{"formula": "NbS2 (niobium disulphide)", "sg": "Pa-3, No. 205", "case": "under an applied pressure of 8 GPa", "xc": "LDA", "remark": "doubtful: it includes the strain energy of another functional's geometry", "enthalpy relative to the trigonal prismatic 2H phase [meV/atom]": 407.2}